First-principles data

Formula	System	Theory	Remark	Segregation energy relative to the slab center (negative = favorable) [eV per Ti]
freestanding (-111)-oriented monoclinic ZrO2 (P21/c) thin film with a thickness of 6 cation layers	with 2 H2O taken up on each face, doped with 1 Ti for Zr per 44 Å² cell, dopants in the outermost cation layer	r2SCAN on r2SCAN+rVV10 geometries	the same calculation in r2SCAN+rVV10 missed its lab check	-0.186